DFT results

amorphous CaMgSi2O6, reaction Ca-O + NH3 → Ca-NH2 + H-O of one molecule with one Ca-O bond, at one 2.31 Å bond picked for a low transition state and for a low product, with the attacked Ca bonded to 6 O, and the leaving O to 1 Si and 2 Ca at angles of 108° and 132° to the bond, in the product; r2SCAN+rVV10 (remark: a learned potential made the glass; other bonds change too; the attacked bond doesn't fully break); Bader charge on the attacked Ca atom: 1.63 e; Bader charge on the leaving O atom: -1.53 e; net atomic charge of the molecule's N from Bader analysis: -1.46 e; transferred-H Bader charge: 0.66 e